Calculated properties

## reaction N2H4* → 2 NH2* on Rh(111) precovered with 1.3 hfac per nm², 1.57 nm² cell, hfac: hexafluoroacetylacetonate
harmonic transition-state theory on optB88-vdW//rev-vdW-DF2 results
remark: the same calculation in rev-vdW-DF2 missed its lab check on clean surfaces' barriers; any barrier to entering the layer is left out
log10 of the reaction probability per collision from the gas (300 °C, if the layer doesn't block it): 0.0

## Cu (Fm-3m), cleavage through a sheet of Pd on Cu sites in the (100) plane, 3.92 Pd per nm² or 1 per 4 primitive cells of the plane, neutral cell, cut between atomic planes 1.79 Å apart
r²SCAN results
remark: not checked against measurements
relaxed work of separation (both faces together): 3.42 J/m²

## reaction Ru(CH3)Cp(CO)2* → Ru(CH3)Cp(CO)* + CO* on Ru(0001) precovered with 10.1 H per nm², cell cross-section 1.59 nm^2
harmonic transition-state theory on RPBE//rev-vdW-DF2 results
remark: the search may have missed a lower arrangement of the layer; may be too fast, as any rise to the separated fragments isn't counted
log10 of the forward rate constant in s⁻¹ (200 °C): 11.9
log10 of the forward rate constant in s⁻¹ (300 °C): 12.2
log10 of the forward rate constant in s⁻¹ (400 °C): 12.3
log10 of the reaction probability per collision from the gas (300 °C, if the layer doesn't block it): -7.3

## alpha-aluminium oxide, Zn–C complex (Zn_Al–C_O), charge 0, spin 1/2, about C1 symmetry, nucleus: C with 1 O at 1.57 Å and 3 Al at 1.94 to 2.04 Å, part of the defect and with the most spin
DD-PBE0 on HSE06 geometries results
remark: this charge is never the stable one
isotropic ¹³C hyperfine coupling a: 69.6 MHz
axial ¹³C hyperfine coupling b (A∥ = a + 2b): 72.0 MHz
net spin on the atom (in its Voronoi cell): 0.696 electrons

## the reaction Ta(CH3)2(NH2)Cl2* → Ta(CH3)(NH2)Cl2* + CH3* on N-terminated ε-TaN(10-11)
harmonic transition-state theory on RPBE//rev-vdW-DF2 results
remark: a bond is so stretched that an adsorbate may be little more than its pieces
log10 of the forward rate constant in s⁻¹ (200 °C): 11.3
log10 of the forward rate constant in s⁻¹ (300 °C): 11.6
log10 of the forward rate constant in s⁻¹ (400 °C): 11.8

## gaseous MgH(NiPr2), name: (diisopropylamido)hydridomagnesium
B2GP-PLYP-D3(BJ)//ωB97X-D3(BJ) results
remark: not checked against measurements; the ion is at best metastable
adiabatic electron affinity: 0.00 eV
anion vertical detachment energy: 0.80 eV

## gallium(III) nitride, Ca on the Ga site (Ca_Ga), charge +1, spin 1, about Cs symmetry, nucleus: Ga with 4 N at 1.91 to 1.98 Å, 1.98 Å from the atom with the most spin, mean of 2 alike
DD-PBE0 on HSE06 geometries results
quadrupole coupling eQVzz/h of ⁶⁹Ga: 23.3 MHz
net spin on the atom (in its Voronoi cell): -0.005 electrons

## C (P63/mmc), graphitic structure, in tension along [10-10], other stresses relaxed
r2SCAN+rVV10 results
gap between the layers (at 0% tensile strain): 3.333 Å
gap between the layers (at 1% tensile strain): 3.333 Å
gap between the layers (at 2.5% tensile strain): 3.342 Å
gap between the layers (at 5% tensile strain): 3.347 Å
gap between the layers (at 7.5% tensile strain): 3.361 Å
gap between the layers (at 10% tensile strain): 3.362 Å

## reactant-side complex (gas-phase ligand exchange, NiHCl + AlH3 → NiH2 + AlH2Cl), triplet state
PBE0-D3(BJ)//ωB97X-D3(BJ) results
remark: not checked against measurements
enthalpy at 298 K relative to the separated reactants: -174.7 kJ/mol

## hydroxyl-covered (0001) facet of hexagonal-phase La2O3 (10.0 OH/nm²), band of the antisymmetric Hf-O stretch of O bonded to Hf and three La (mixed with the antisymmetric La-O stretch of O bonded to Hf and three La; one mode per cell) at the reacting site after the step O-H* + O-HfCl3* → (O)2HfCl2* + HCl (earlier: HfCl4 binds at O-H and loses Cl as HCl), supercell cross-section 1.2 nm²
r2SCAN+rVV10 results
remark: such values missed their lab check in r2SCAN+rVV10; one of several forms of this termination; the product may have lower forms; less sure, as it couples to atoms that were held
harmonic wavenumber: 530 cm-1
harmonic wavenumber with D in place of H: 529 cm-1

## Nb at the coincidence interface of Rh(111) with Al-terminated α-Al2O3(0001), one solute atom per 0.75 nm², matched at 3:1 surface cells, rotated by 30°, Al2O3 strained by -2.2% and -2.2%
r²SCAN results
remark: this method missed its lab check; an idealized interface, with no sites tried inside the Al2O3; the cell's two interfaces act on each other across the thin layer; a lower structure may exist; the host has moments that may be an artifact
Rice-Wang change in the work of separation per solute atom (negative if embrittling) (solute on the Rh fracture surface): -0.10 eV
change in the work of separation per area (solute on the Rh fracture surface): -0.02 J/m²

## amorphous indium-zinc oxide (2:1 In:Zn), In atom (with a share of the trapped electrons; neighbours O at 2.18, 2.18 and 2.21 Å; nearest metal Zn at 2.76 Å; 2.22 Å from the defect) at an O vacancy (charge 0; the missing O was bonded to 1 In and 3 Zn; nearest metals Zn at 1.9 Å, In at 2.2 Å, Zn at 2.3 Å, Zn at 2.3 Å and In at 3.3 Å)
r²SCAN results
remark: not checked against measurements; a learned potential made the glass; includes a lasting rearrangement of the glass; with the core hole its sign may differ
initial-state In 1s binding-energy shift (relative to its element's mean in the defect-free film): 0.53 eV
initial-state In 1s binding-energy shift (relative to the same atom without the defect): 0.41 eV

## amorphous In-Ga-Zn oxide (In:Ga:Zn = 1:2:1), In atom (bonded to 6 O; 3.39 Å from the defect) at an O vacancy with one H 3.5 Å away (charge -1; as H on metal; the missing O was bonded to 1 In and 2 Ga; the metals nearest to the vacant site are In at 1.5 Å, Ga at 1.7 Å, In at 2.6 Å, Ga at 2.9 Å and Ga at 3.2 Å)
r²SCAN results
remark: such values missed their lab check, which had only other elements; a learned potential made the glass; metals trap two of the electrons, and in HSE06 such forms are almost never as stable as charge +1
quadrupole coupling C_Q of ¹¹⁵In: 238 MHz
field-gradient asymmetry η: 0.68

## Ir (Fm-3m), cleavage through a sheet of Al on Ir sites in the (111) plane, 3.91 Al per nm² or 1 per 4 primitive cells of the plane, neutral cell, cut between atomic planes 2.22 Å apart
r2SCAN+rVV10 on r2SCAN geometries results
remark: not checked against measurements
change in the rigid work of separation per Al atom (from the pure crystal's): -0.10 eV
peak traction (in rigid separation, estimated at r2SCAN's peak opening): 43.8 GPa
relative change in the peak traction (from the pure crystal's, estimated at r2SCAN's peak opening): -2.9 %

## amorphous oxide with a metal composition of In:Ga:Zn = 2:1:3, O atom (bonded to 3 In and 1 Zn at 2.05 to 2.24 Å), quenched, defect-free, sample ID 5
r2SCAN with semicore states results
remark: such values missed their lab check; a learned potential made the glass
quadrupole coupling C_Q of ¹⁷O: -2.16 MHz

## RhF6* → RhF5* + F* on the Si-terminated MnP-type RhSi(011) surface (b < a < c setting) with 12.6 Si nm⁻² preadsorbed, cell cross-section 1.58 nm^2
harmonic transition-state theory on optB88-vdW//rev-vdW-DF2 results
remark: the same calculation in rev-vdW-DF2 missed its lab check on clean surfaces' barriers; the surface itself rearranges; the layer rearranges into a higher form than its reference, and a lower one may exist; the search may have missed a lower arrangement of the layer; no saddle was found on the path; may be too fast, as any rise to the separated fragments isn't counted; further bonds break past the saddle
log10 of the reaction probability per collision from the gas (300 °C): 0.0